DFT results

Within r2SCAN on HSE06 geometries, the complex formed by a nitrogen vacancy and silicon substituting for aluminum in wurtzite AlN (charge -3, spin 1/2, about Cs symmetry, nucleus: N with 4 Al at 1.88 to 1.93 Å, 3.8 Å from the atom with the most spin, mean of 2 alike) is found to have a ¹⁴N NQCC of 0.07 MHz and an integrated spin magnetization in the atom's Voronoi volume of 0.035 electrons. Within r2SCAN on HSE06 geometries, the complex formed by an oxygen-on-nitrogen antisite and a nitrogen-on-oxygen antisite in Si2N2O (space group Cmc21) (charge -1, spin 1/2, about C1 symmetry, nucleus: N with 3 Si at 1.73 to 1.74 Å, 2.69 Å from the atom with the most spin) (remark: this charge is never the stable one) is found to have a ¹⁴N NQCC of -1.94 MHz and an integrated spin magnetization in the atom's Voronoi volume of 0.057 electrons. Within r2SCAN on HSE06 geometries, the complex formed by nitrogen substituting for oxygen and nitrogen substituting for oxygen in ferroelectric orthorhombic HfO2 (charge +1, spin 1/2, on the O site with 3 Hf at a mean 2.10 Å and the O site with 3 Hf at a mean 2.10 Å, about C1 symmetry, nucleus: N with 1 N at 1.37 Å and 2 Hf at 2.05 to 2.16 Å, part of the defect and with the most spin) (remark: the electron may be partly the host's own) is found to have a ¹⁴N NQCC of -4.59 MHz and an integrated spin magnetization in the atom's Voronoi volume of 0.561 electrons. The complex formed by silicon substituting for hafnium and nitrogen substituting for oxygen in ordered Hf0.5Zr0.5O2 (space group Pc) (polar orthorhombic phase, Hf and Zr in alternate (001) planes, charge +2, spin 1/2, on the O site with 2 Hf and 2 Zr at a mean 2.19 Å, about C1 symmetry, nucleus: N with 1 O at 1.36 Å, 1 Si at 1.81 Å and 1 Zr at 2.39 Å, part of the defect and with the most spin) was studied in HSE06 hybrid DFT (remark: the sign means little, as η is near 1), where its ¹⁴N NQCC equals 4.87 MHz and its η equals 0.92. Within r2SCAN on HSE06 geometries, beryllium substituting for boron in h-BN (at the measured lattice, charge 0, spin 1/2, about C2v symmetry, nucleus: N with 3 B at 1.44 to 1.45 Å, 4.24 Å from the atom with the most spin) is found to have a ¹⁴N NQCC of 0.41 MHz and an integrated spin magnetization in the atom's Voronoi volume of 0.052 electrons. Within r2SCAN on HSE06 geometries, Ag on Ga's site in wurtzite GaN (space group P63mc) (charge +1, spin 3/2, about C3v symmetry, nucleus: N with 4 Ga at 1.93 to 1.96 Å, 4.93 Å from the atom with the most spin, mean of 6 alike) is found to have a ¹⁴N NQCC of 0.18 MHz and an integrated spin magnetization in the atom's Voronoi volume of 0.040 electrons.